Simulation summary

tau-manganese aluminum [#123], -1% [100] uniaxial strain
functional: GGA-PBEsol
remark: without LO-TO splitting
highest-frequency Γ mode without LO–TO splitting: 344 cm-1